Simulation summary

C10H9BrRu in P2_1/m | r²SCAN+rVV10 shifted to the HSE06 gap | onset of direct absorption at 1 per μm: 5.14 eV | theoretical onset above band gap: 0.02 eV | onset of direct absorption at 10 per μm: 5.35 eV | direct absorption at 589 nm: 0.00 per μm | efficiency of an ideal solar cell 0.5 μm thick by direct absorption: 0.0 %
Al2BaSiS6 in P1 | r²SCAN shifted to the HSE06 gap | onset of direct absorption at 1 per μm: 4.30 eV | theoretical onset above band gap: 0.47 eV | onset of direct absorption at 10 per μm: 4.89 eV | direct absorption at 589 nm: 0.00 per μm | efficiency of an ideal solar cell 0.5 μm thick by direct absorption: 0.0 %
TlRb3S3 in C2/m | r²SCAN+rVV10 shifted to the HSE06 gap | onset of direct absorption at 1 per μm: 2.91 eV | theoretical onset above band gap: 0.04 eV | onset of direct absorption at 10 per μm: 3.31 eV | direct absorption at 589 nm: 0.00 per μm | efficiency of an ideal solar cell 0.5 μm thick by direct absorption: 5.7 %
HgBiCsBr6 in P312 | r²SCAN shifted to the HSE06 gap with spin–orbit coupling | onset of direct absorption at 1 per μm: 3.45 eV | theoretical onset above band gap: 0.13 eV | onset of direct absorption at 10 per μm: 3.54 eV | direct absorption at 589 nm: 0.00 per μm | efficiency of an ideal solar cell 0.5 μm thick by direct absorption: 1.4 %
triplite manganese(II) phosphate fluoride | r²SCAN+U shifted to the HSE06 gap | onset of direct absorption at 1 per μm: 5.83 eV | theoretical onset above band gap: 1.19 eV | onset of direct absorption at 10 per μm: 7.01 eV | direct absorption at 589 nm: 0.00 per μm | efficiency of an ideal solar cell 0.5 μm thick by direct absorption: 0.0 %
Rb2NaMg2H7 in I4/mmm | r²SCAN shifted to the HSE06 gap | onset of direct absorption at 1 per μm: 4.37 eV | theoretical onset above band gap: 0.15 eV | onset of direct absorption at 10 per μm: 4.87 eV | direct absorption at 589 nm: 0.00 per μm | efficiency of an ideal solar cell 0.5 μm thick by direct absorption: 0.0 %
CoNa6S4 in P6_3mc | r²SCAN shifted to the HSE06 gap | onset of direct absorption at 1 per μm: 3.31 eV | theoretical onset above band gap: 0.06 eV | onset of direct absorption at 10 per μm: 3.49 eV | direct absorption at 589 nm: 0.00 per μm | efficiency of an ideal solar cell 0.5 μm thick by direct absorption: 2.2 %
ZrAg2Cs2Se4 in C222 | r²SCAN+rVV10 shifted to the HSE06 gap | onset of direct absorption at 1 per μm: 3.22 eV | theoretical onset above band gap: 0.48 eV | onset of direct absorption at 10 per μm: 3.42 eV | direct absorption at 589 nm: 0.00 per μm | efficiency of an ideal solar cell 0.5 μm thick by direct absorption: 2.4 %
Ce2BaSi2S8 in Cc | r²SCAN+rVV10 shifted to the HSE06 gap | onset of direct absorption at 1 per μm: 3.81 eV | theoretical onset above band gap: 0.05 eV | onset of direct absorption at 10 per μm: 5.87 eV | direct absorption at 589 nm: 0.00 per μm | efficiency of an ideal solar cell 0.5 μm thick by direct absorption: 0.2 %
GaSrBrCl2 in P2_1/m | r²SCAN+rVV10 shifted to the HSE06 gap | onset of direct absorption at 1 per μm: 4.53 eV | theoretical onset above band gap: 0.29 eV | onset of direct absorption at 10 per μm: 4.86 eV | direct absorption at 589 nm: 0.00 per μm | efficiency of an ideal solar cell 0.5 μm thick by direct absorption: 0.0 %
CaCr2O9P2 in Pnma | r²SCAN+U shifted to the HSE06 gap | onset of direct absorption at 1 per μm: 4.24 eV | theoretical onset above band gap: 0.44 eV | onset of direct absorption at 10 per μm: 5.34 eV | direct absorption at 589 nm: 0.00 per μm | efficiency of an ideal solar cell 0.5 μm thick by direct absorption: 0.1 %
Cs6BrF5 in C2/m | r²SCAN+rVV10 shifted to the HSE06 gap | onset of direct absorption at 1 per μm: 6.41 eV | theoretical onset above band gap: 0.15 eV | onset of direct absorption at 10 per μm: 7.23 eV | direct absorption at 589 nm: 0.00 per μm | efficiency of an ideal solar cell 0.5 μm thick by direct absorption: 0.0 %
C7H6N4Zn in C2/c | r²SCAN+rVV10 shifted to the HSE06 gap | onset of direct absorption at 1 per μm: 5.43 eV | theoretical onset above band gap: 0.24 eV | onset of direct absorption at 10 per μm: 5.70 eV | direct absorption at 589 nm: 0.00 per μm | efficiency of an ideal solar cell 0.5 μm thick by direct absorption: 0.0 %